First-principles data

## rock-salt magnesium oxide, osmium dopant on a magnesium site (Os_Mg), charge +1, spin 1/2, about D4h symmetry, nucleus: Mg with 6 O at 2.07 to 2.13 Å, 3.02 Å from the atom with the most spin, mean of 4 alike
hybrid DFT (HSE06) results
remark: the isotropic part lacks core polarization
principal value of A(²⁵Mg) with the lowest magnitude: -1.17 MHz
²⁵Mg A-tensor eigenvalue ranked second by absolute value: -1.19 MHz
largest-magnitude ²⁵Mg A-tensor eigenvalue: -1.72 MHz